Calculated properties

mBEEF gives Rh substituting for Fe (site 1 of 2) in 6H-BaFeO3 (P63/mmc) (1 in 6) a density of states within about 0.4 eV of the Fermi level of 0.272 states/eV per atom, a spin polarisation near the Fermi level of -29.49 %, a net spin moment of the cell of 18.45 μB and a largest spin moment on one atom of 3.868 μB.